With DFT (r2SCAN), we obtain for MoWTi2C3 [P1] an electronic density of states near the Fermi level (within about 0.4 eV) of 0.348 states/eV per atom.
With HISS, we obtain for Co2CuSrF8 [Cmmm] a calculated band-gap energy of 4.36 eV.
Calculations on the (001) surface of VW [Imma] (8.7 Å film) with DFT (r2SCAN) yield a vacuum work function of 4.91 eV.
With vdW-DF2, we obtain for the TaLaO4 (001) surface [I4_1/a] (film thickness 11.5 Å) (remark: doubtful: it includes the strain energy of another functional's geometry) a surface energy of 0.81 J/m^2.
Calculations on a (100) film of Fr2SnI4 (about 9 Å thick (on the ordered crystal's own axes), with Br for the outermost I) with HISS yield a conduction band minimum below the vacuum level of 3.08 eV.
With r²SCAN+rVV10, we obtain for the neutral Ru vacancy (V(Ru)) in Ru2CaP2 [I4/mmm] (25 atoms per supercell) an electronic density of states near the Fermi level (within about 0.4 eV) of 0.344 states/eV per atom.
Calculations on NbCoPtAl [F222] with MACE-MPA-0 (machine-learned potential) yield a Hill shear modulus of 61.78 GPa, an aggregate Young's modulus Y (VRH) of 167.5 GPa, a single-crystal elastic constant C11 of 249.8 GPa, a single-crystal elastic constant C12 of 176.0 GPa, a single-crystal elastic constant C13 of 163.9 GPa and a single-crystal elastic constant C33 of 239.7 GPa.
With PET-OMat-S (machine-learned potential), we obtain for the SnIn3Au3 (0001) surface [R-3] (film thickness 11.3 Å) a surface energy of 0.34 J/m^2.
With hybrid DFT (HSE06), we obtain for BiInAu3Sb [Amm2] an electronic density of states near the Fermi level (within about 0.4 eV) of 0.310 states/eV per atom.
With AM05, we obtain for a neutral Sn antisite on the Pt site (Sn(Pt)) (12-fold site) in SnAlPt5 [P4/mmm] (28 atoms per supercell) an electronic density of states near the Fermi level (within about 0.4 eV) of 0.269 states/eV per atom.
With HSE12, we obtain for the Po (10-11) surface [R-3m] (film thickness 13.1 Å) an electronic density of states near the Fermi level (within about 0.2 eV) of 0.370 states/eV per atom.
With hybrid DFT (HSE06), we obtain for a (001) film of Lu2ZrO5 (about 11 Å thick (on the ordered crystal's own axes), with La for the outermost Lu) a calculated band-gap energy of 3.05 eV.
With DFT (r2SCAN), we obtain for substitutional C on the O site (C(O)) (next to 2 Zr) in K2NiF4-type ZrBa2O4 (1 of 20 replaced) (remark: doubtful: two programs disagree under PBEsol) a maximum site-projected spin moment of 1.163 μ_B.
With hybrid DFT (HSE06), we obtain for the (010) surface of In3BiTe [P21/m] (7.1 Å film) (remark: doubtful: it includes the strain energy of another functional's geometry) a surface energy of 0.17 J/m^2.
With PBE0, we obtain for the neutral Te vacancy (V(Te)) (site 1 of 3) in Sb2STe2 [P-1] (30 atoms per supercell) a calculated width of the largest electronic gap close to EF of 1.091 eV and a calculated E_gap (HOMO-LUMO) of 1.091 eV.
With DFT (PBEsol), we obtain for TaNb2Zr3Ge4 [P2/m] a cell volume per atom of 17.5 A^3/atom.
With HISS, we obtain for the Na3H2I (100) surface [Immm] (film thickness 8.6 Å) a calculated lowest direct band-gap energy E_dir of 4.822 eV.
With DFT (r2SCAN), we obtain for ordered ZrTe0.5Se1.5 [Cm] a longitudinal acoustic velocity (polycrystalline average) of 3.301 km s⁻¹, an aggregate shear-wave velocity VS of 1.810 km s⁻¹ and a Debye temperature derived from elastic moduli of 210.3 K.
With DFT (r2SCAN), we obtain for the Cu3Rh (100) surface [I4/mmm] (film thickness 5.5 Å) a surface energy of 1.99 J/m^2.
With DFT (PBEsol), we obtain for the AlGa2BAs4 (11-20) surface [R3m] (film thickness 5.8 Å) a surface energy of 0.60 J/m^2.
With DFT (PBEsol), we obtain for ordered GaP0.5As0.5 [Pmc2_1] a hole effective mass (harmonic mean over directions) of 0.180 mₑ.
Calculations on the neutral Ba vacancy (V(Ba)) in PtBaP2 [P2/m] (32 atoms per supercell) with DFT (PBEsol) yield an electronic density of states near the Fermi level (within about 0.4 eV) of 0.274 states/eV per atom.
Calculations on PdNi2CoZr2Ge3 [Amm2] with PET-OMat-S (machine-learned potential) yield a Hill shear modulus of 51.30 GPa, an aggregate Young's modulus Y (VRH) of 138.3 GPa, a maximum zone-centre vibrational frequency of the computational cell of 256.8 1/cm, a ν_VRH of 0.348, a longitudinal acoustic velocity (polycrystalline average) of 5.126 km s⁻¹ and an aggregate shear-wave velocity VS of 2.474 km s⁻¹.
Calculations on substitutional P on the Te site (P(Te)) in AuIr2Te4 [Fd-3m] (1 of 32 replaced) with BEEF-vdW yield an electronic density of states near the Fermi level (within about 0.4 eV) of 0.388 states/eV per atom.
With DFT (r2SCAN), we obtain for Ti5SiCN3 [Imm2] an electronic density of states near the Fermi level (within about 0.4 eV) of 0.423 states/eV per atom and a maximum zone-centre vibrational frequency of the computational cell of 644.0 1/cm.
With PET-OMAD-S+D3(BJ) (machine-learned potential), we obtain for the (10-10) surface of Sc3ZnN [R-3c] (3.5 Å film) a surface energy of 1.95 J/m^2.
With BEEF-vdW, we obtain for AlAgPtY3Mg3 [P-6] a cell volume per atom of 23.2 A^3/atom.
With DFT (PBEsol), we obtain for ZnCu2CaBa2O6 [P4/mmm] an electronic density of states near the Fermi level (within about 0.4 eV) of 0.125 states/eV per atom.
Calculations on WCa2O5 [C2] with DFT (PBEsol) yield an electron effective mass m* of 2.19 mₑ.
Calculations on substitutional Pb on the Al site (Pb(Al)) in AlZn4Cu3Y2 [P-4m2] (1 of 4 replaced) with SOGGA11 yield an electronic density of states near the Fermi level (within about 0.4 eV) of 0.538 states/eV per atom.
Calculations on the NaPSe3 (010) surface [C2/m] (film thickness 11.5 Å) with hybrid DFT (HSE06) yield a calculated lowest direct band-gap energy E_dir of 2.257 eV.
Calculations on substitutional Al on the Fe site (Al(Fe)) in FeSO4 [Pnma] (1 of 8 replaced) with PBEsol0 yield a calculated E_gap (HOMO-LUMO) of 0.480 eV, a M_tot per cell of 27 μ_B and a maximum site-projected spin moment of 3.622 μ_B.